First-principles data

Calculations on Hf2Ti2C3 (space group C2/m, no. 12) with MACE-MPA-0 (machine-learned potential) yield an E_f of -0.91 eV/atom.
With OFR2, we obtain for Ta2NbIr3Ga3 (space group Ama2) (remark: doubtful: it includes the strain energy of another functional's geometry) an E_f of -0.58 eV/atom.